Computed values

We ran SevenNet-l3i5 (machine-learned potential) on InGaSbP [R3m] (remark: doubtful: the cell and its end members may not have kept one structure) and found that its mixing enthalpy with respect to R3m InGaP2 and R3m InGaSb2 is -6.282 meV/atom.